A neutral As(Al) center (site 1 of 3) in Al₃As₆Ga₄Sb in Cm (periodic cell with 56 atoms) was studied in mBEEF (remark: doubtful), where its net spin moment of the cell equals 0.188 μB and its largest spin moment on one atom equals 0.021 μB.